{"compound": "clean Cu(111) compared with amorphous Ta2O5 with an OH density of 4.7 nm⁻²", "system": "initial uptake of tetraisopropoxohafnium with no inhibitor, precursor pressure at the surface 10 Pa", "method": "transition-state theory on r2SCAN+rVV10 (no better than guessing on published processes)", "remark": "this method missed its lab check on sticking probabilities; first steps on ideal surfaces, not a film's selectivity; one patch of a glass that a learned potential made; the slab has a lower form; this approach missed its lab check on selectivity; uptake on Cu(111) may be too high; uptake on Ta2O5 may be too high", "log10 uptake rate on Cu(111) minus log10 uptake rate on Ta2O5 at 150 °C": 0.0, "log10 uptake rate on Cu(111) minus log10 uptake rate on Ta2O5 at 250 °C": 0.0, "log10 uptake rate on Cu(111) minus log10 uptake rate on Ta2O5 at 350 °C": -0.1}